Simulation summary

Task: estimate the DFT-HSE06 result for a near-interface O vacancy with added NH, for a-SiO2 on a-InGaZnO4 (d_int = 3.3 Å (in a-InGaZnO4, from interface #1)) (remark: one site in one model; includes a wider rearrangement of the stack; a lower structure may be missing; not checked against measurements).
Answer: Eb(NH) (free-radical reference, EF = E_CBM of a-InGaZnO4, positive if bound) 3.40 eV

Task: estimate the DFT-HSE06 result for a near-interface O vacancy with added NH, for a-Al2O3 on a-InGaZnO4 (d_int = 2.0 Å (in a-Al2O3, from interface #1)) (remark: one site in one model; a lower structure may be missing; not checked against measurements).
Answer: Eb(NH) (free-radical reference, EF = E_CBM of a-InGaZnO4, positive if bound) 4.65 eV